Simulation summary

## rhombohedral ScTaC2 (R-3m), on the lattice of YTaC2
LDA (VWN) results
calculated band gap: 0.00 eV

## triclinic NbTe2Br2 (P-1), +4.5% biaxial strain in the (001) plane, other dimensions held
TASK results
calculated band gap: 0.91 eV

## BaYPt2 (P4/mmm), on the lattice of CaYPt2
HSE06 results
calculated band gap: 0.00 eV

## Ba2AlTaO6 (Fm-3m)
HSE06 results
calculated band gap: 5.17 eV

## monoclinic Y6Al5InO18 (Cm)
DD-r²SCANH results
calculated band gap: 6.30 eV

## monoclinic Ba2Nb2O7 (C2/m), +3% uniaxial strain along [010]
DD-RSH-CAM results
calculated band gap: 7.67 eV

## K2Li4BiSb (Pmm2)
r2SCAN results
calculated band gap: 1.03 eV

## Ru3As7P5 (P1)
PBEsol results
calculated band gap: 0.61 eV

## wurtzite GaN (P63mc), +3% biaxial strain in the (10-10) plane, other dimensions held
PBE0 results
calculated band gap: 3.33 eV
measured: unstrained GaN (2H, P63mc): band gap = 3.4 eV

## monoclinic Sc2B2O4SeS (Cm), on the lattice of Y2B2O4SeS
HSE06 results
calculated band gap: 3.04 eV

## monoclinic Mg2CdZnTe4 (Cm), +1.5% uniaxial strain along [010]
r2SCAN results
calculated band gap: 1.92 eV

## orthorhombic YNiB2 (Amm2), +0.75% uniaxial strain along [100]
HSEsol results
calculated band gap: 0.00 eV